DFT results

[PBE+D3(BJ)] Al2SeS (space group P-6m2): direction-averaged hole mass m_h (harmonic mean) = 0.514 m_0, arithmetic mean of the Voigt and Reuss shear moduli = 19.76 GPa, Hill Young's modulus E_H = 49.35 GPa, stiffness matrix element C11 = 102.0 GPa, stiffness matrix element C12 = 27.10 GPa